Simulation summary

Within DFT-r2SCAN, Ti5Cu8Al3 [Pm-3m] is found to have a site magnetic moment (max.) of 0.97 Bohr magnetons, a volume magnetization μ_0M of 0.14 T, a Fermi-level spin polarization magnitude of 5 % and an energy of the lowest non-ferromagnetic order relative to the ferromagnetic state of 25.7 meV per magnetic atom.